Simulation summary

Ge4SeTe3 (Pm-3m) / r²SCAN+rVV10 / bulk modulus: 56 GPa
Hf4ZnGaN2 (P-6m2) / BEEF-vdW / density of states within about 0.4 eV of the Fermi level: 0.328 states/eV per atom
Mo6PS7Sr (P1), pair arrangement: intermediate / HSEsol (remark: doubtful: the cells may differ in a second way, such as a distortion that only some of them made, so their differences needn't come from the stated change) / density of states within about 0.4 eV of the Fermi level: 0.298 states/eV per atom
As2Se3 (C2/m), point defect Co_{As} (3-fold site), 1/12 substitution / DD-RSH-CAM / calculated widest gap near the Fermi level: 1.188 eV / calculated gap between filled and empty levels: 1.188 eV; vs measured: undoped As2Se3 (phase not stated): optical gap = 1.78 eV (single crystal, 298 K, photon energy where absorption coefficient is 100 cm-1)